{"compound": "InAlN2", "space_group": "Pmc21", "system": "interstitial H", "method": "r2SCAN with HSE06 band edges", "(1+/0) level relative to the valence band maximum [eV]": 2.48, "(1+/0) level's depth below the conduction band minimum [eV]": 0.03}
{"compound": "Li2CdSnS4", "space_group": "Pmn21", "system": "Sn vacancy", "method": "HSE06 hybrid DFT", "remark": "further charges may be stable", "(2+/0) level relative to the valence band maximum [eV]": 1.68, "(2+/0) level's depth below the conduction band minimum [eV]": 1.39, "(0/2−) level relative to the valence band maximum [eV]": 2.55, "(0/2−) level's depth below the conduction band minimum [eV]": 0.52}